Simulation summary

crystal & case & theory & remark & harmonic vibrational wavenumber ν̃ [cm^-1] \\
\hline
amorphous SiO2 with 4.1 OH per nm² & gain peak (mostly the umbrella of CH3 bonded to C) in the infrared difference spectrum (after less before, reacting groups only, field normal to the surface, 20 cm-1 line width) of the step O-H* + SiMe3(NEt2) → O-SiMe2(NEt2)* + CH4, 1.5 nm² cell & r2SCAN+rVV10 & such values missed their lab check in r2SCAN+rVV10; one small patch, and a learned potential made the glass; the product may have lower forms & 1394 \\